Computed values

Formula & Space group & Method & Result \\
\hline
orthorhombic Bi$_{2}$SnSe$_{4}$ & Cmcm & r²SCAN+rVV10 & VB1–VB2 splitting 0.08 eV \\
monoclinic Na$_{3}$Bi$_{2}$InS$_{6}$ & C2/m & r²SCAN+SOC & hole-band spin splitting 0.00 meV; valence-band spin-splitting coefficient α 0.00 eV Å; conduction-band spin splitting 0.00 meV; SOC-induced spin-splitting parameter α (conduction band) 0.00 eV Å \\
Au3In2Ge & Cmc21 & r²SCAN & ⟨V$_{Bader}$⟩(Au) 23.9 Å³; ⟨V$_{Bader}$⟩(In) 18.9 Å³; ⟨V$_{Bader}$⟩(Ge) 16.5 Å³ \\
tetragonal Ni$_{6}$SnTeSe & I4mm & r²SCAN & stiffness matrix element C$_{11}$ 196 GPa; stiffness matrix element C$_{12}$ 91.0 GPa; stiffness matrix element C$_{13}$ 101 GPa; stiffness matrix element C$_{33}$ 182 GPa; stiffness matrix element C$_{44}$ 63.5 GPa; stiffness matrix element C$_{66}$ 59.7 GPa \\